Calculated properties

Q: What does PBEsol give for monoclinic Ge2BiSb3Te8 in Cm (-1.5% uniaxial strain along [010])?
A: The mean atomic volume is 29 A^3/atom.

Q: What does r²SCAN+D3(BJ) give for hexagonal Zn2PF in P-6m2?
A: The mean atomic volume is 16 A^3/atom.

Task: estimate the PET-OMAD-S (machine-learned potential) result for trigonal ScGa2AlN4 in P3m1.
Answer: polycrystalline shear modulus in the Voigt-Reuss-Hill approximation 73.26 GPa, Young's modulus (Voigt–Reuss–Hill average) 192.5 GPa, C11 293.4 GPa, C12 123.4 GPa, C13 103.5 GPa and C33 302.0 GPa

Q: What does PET-OMat-S (machine-learned potential) give for orthorhombic Au4PbSiP4 in Amm2?
A: The enthalpy of formation is 0.0 eV per atom.

Q: What does PET-OMAD-S (machine-learned potential) give for monoclinic AlTaO4 in C2/m (-3.6% biaxial strain in the (001) plane, other dimensions held)?
A: The strain energy is 47.92 meV atom⁻¹ and the average in-plane stress (tensile positive) is -19.63 GPa.

Task: estimate the PBE0@PBE result for rhombohedral WSTe in R3m (+2.25% shear strain between [0001] and [1-100]).
Answer: calculated min. direct gap 2.775 eV

Q: What does PBE give for trigonal Ga3AlN3Sb in P3m1?
A: The enthalpy of formation is -0.3 eV per atom.

Task: estimate the PBEsol result for cubic NiPdRh4S8 in F-43m (+2.4% biaxial strain in the (001) plane, other dimensions held).
Answer: calculated electronic band gap 0.0 eV

Task: estimate the PBE result for monoclinic LaBrCl2 in Pm (-3% uniaxial strain along [100]).
Answer: strain energy 2.496 meV atom⁻¹ and applied uniaxial stress (σ > 0 for tension) -0.929 GPa

Task: estimate the PBE result for hexagonal GaSb in P6_3/mmc.
Answer: K0 53 GPa
Experiment gives GaSb (zincblende, F-43m) a bulk modulus of 56 GPa.

Q: What does PBE give for trigonal Ga2AlN3 in P3m1?
A: The lattice constant a is 3.182 angstrom, the c lattice constant is 7.795 angstrom, the ρ is 5.065 g cm⁻³ and the mean nearest-neighbour distance is 1.933 angstrom.

Task: estimate the rev-vdW-DF2 result for tetragonal InLiO in P4/mmm.
Answer: density of states within about 0.2 eV of the Fermi energy 0.168 states/eV per atom and average band velocity magnitude at EF 7.335 10⁵ m/s